Task: estimate the r²SCAN+rVV10 result for Tl2OsBr4F2 (space group C2/m).
Answer: valence-band hole effective mass at an angle of 10° to a 2.8 m_e, b-axis hole effective mass 2.9 m_e and hole effective mass m_h* at 10° from the (001) normal 12 m_e

Task: estimate the r²SCAN+U+rVV10 result for Mn2TlRbBr8 (space group P-3).
Answer: in-plane (ab) hole effective mass 12 m_e and m_h* along c 26 m_e